Simulation summary

PBE0-D3(BJ)//ωB97X-D3(BJ) run on gas-phase dissociative ionization e⁻ + GeH2(OMe) → GeH(OMe)⁺ + H + 2 e⁻ (remark: not checked against measurements) finished: E_th (thermochemical, 0 K) = 10.44 eV
r2SCAN with spin–orbit coupling + Boltzmann transport with a constant mean free path run on β-NbPt3, r2SCAN-optimized geometry with lattice parameters a < b < c (remark: the same calculation in r2SCAN missed its lab check; the mean Hall coefficient's sign depends on the scattering that is assumed; so anisotropic that a polycrystal's value can lie far from the mean) finished: Hall carrier concentration n_H at 295 K (from the magnitude of the mean R_H) = 1.37 ×10²² cm⁻³, μ_H/λ at 295 K (mean free path λ in nm) = 1.68 cm² V⁻¹ s⁻¹
r2SCAN molecular dynamics run on C(0001) (graphite), one impact of a neutral 14 eV Ar atom, approach at 60° from perpendicular, extrapolated incoming path passing two first-layer C atoms at 1.79 and 1.37 Å, target temperature 0 K, depth increasing inward from the highest host atom (remark: one trajectory, not a mean) finished: projectile kinetic energy E_k at time 51.3 fs = 9.79 eV, projectile kinetic energy E_k at time 70.5 fs = 9.40 eV, projectile kinetic energy E_k at time 89.7 fs = 9.52 eV, projectile kinetic energy E_k at time 118.4 fs = 9.55 eV, projectile kinetic energy E_k at time 137.6 fs = 9.55 eV
r2SCAN+rVV10 run on a-HfO2, reaction Hf-O + NH3 → Hf-NH2 + H-O of one molecule with one Hf-O bond, at one 2.2 Å bond picked as typical, with the attacked Hf bonded to 6 O, and the leaving O to 4 Hf at angles of 99°, 102° and 105° to the bond, in the product (remark: a learned potential made the glass; other bonds change too; the attacked bond doesn't fully break) finished: net Bader charge of the hafnium atom under attack = 2.64 e, net atomic charge of the leaving O from Bader analysis = -1.36 e, Bader charge on the N atom of the molecule = -1.45 e, net atomic charge of the transferred H from Bader analysis = 0.65 e
PBEsol run on pseudomorphic Ir film on the bare ZrN(100) surface (remark: the same calculation in r2SCAN+rVV10 missed its lab check on wetting) finished: energy cost per film atom of growing monolayer 1 from strain-free bulk metal (negative when wetting is favoured) = 1.73 eV, difference in surface energy between the 1 ML-covered and clean substrate, film atoms referenced to the bulk metal = 2.65 J m⁻², E_b per atom at 1 ML vs. free atoms (positive = bound) = 6.64 eV
scalar-relativistic Hartree-Fock run on isolated Ne⁰–K⁰ atom pair, lowest-lying state found, unrestricted orbitals (remark: unlike r2SCAN's) finished: twice the total spin projection (2S_z) at 0.35 Å = 3
transition-state theory on PBE0-D3(BJ) run on gas-phase reaction Ta(OtBu)5 + H2O → Ta(OH)(OtBu)4 + tBuOH (remark: not checked against measurements; the saddle lies below the separated products; the reactants first form a complex; the barrier from the reactants' complex may be much higher) finished: log10 of the rate per molecule in s⁻¹ at a co-reactant partial pressure of 100 Pa and 200 °C = 3.7, log10 of the rate per molecule in s⁻¹ at a co-reactant partial pressure of 100 Pa and 300 °C = 3.4, log10 of the rate per molecule in s⁻¹ at a co-reactant partial pressure of 100 Pa and 400 °C = 3.1
optB88-vdW//rev-vdW-DF2 run on reaction TiBr4(g) + 3/2 NH3(g) → TiN(s) + 1/4 NHNH(g) + 4 HBr(g) (remark: this method missed its lab check, putting depositions too far uphill) finished: reaction energy (electronic) = 2.86 eV, reaction free energy at 200 °C with each gas at 1 bar = 1.46 eV, reaction free energy at 300 °C with each gas at 1 bar = 1.26 eV, reaction free energy at 400 °C with each gas at 1 bar = 1.06 eV
RPBE//rev-vdW-DF2 run on C2H2* → 2 CH* on the Si-terminated PtSi(011) surface (b < a < c) (remark: the surface itself rearranges) finished: activation energy from the adsorbed reactant = 2.98 eV, transition-state energy relative to the gas-phase reactant = 1.11 eV
ωB97M-V without VV10//ωB97X-D3(BJ) run on gaseous Ta(NtBu), name: (tert-butylimido)tantalum (remark: not checked against measurements) finished: static isotropic electronic polarizability α_iso = 20.7 Å3
HISS + transition-state theory with r2SCAN prefactors run on H interstitial in low-density amorphous InGaZnO4 (5.24 g/cm³) (remark: a learned potential made the glass; the activation energy is too high, to judge by measurements) finished: sample-to-sample standard deviation of the diffusion activation energy, charge +1, 100–400 °C = 0.19 eV
r2SCAN run on In diffusion along the Σ9 (221)[1-10] symmetric tilt grain boundary in fcc Cu (remark: this method missed its lab check) finished: segregation energy relative to the most stable site in bulk Cu (negative = favourable) = -0.46 eV